Calculated properties

Compound, System, Functional, Remark, Result
gas-phase dissociative electron attachment e⁻ + GaCpMe2 → GaMe2 + Cp⁻, -, B2GP-PLYP-D3(BJ)//ωB97X-D3(BJ), not checked against measurements, 0 K thermochemical threshold energy 1.22 eV
substitutional F at the O site in a-InGaZnO with In:Ga:Zn = 1:3:2, "at an O site originally bonded to Ga at 1.84 Å, Zn at 1.98 Å, Ga at 2.01 Å, Zn at 2.16 Å", r2SCAN, a learned potential made the glass; not checked against measurements; one site in one model, charge-state transition level (1+/1−) under the CBM -0.75 eV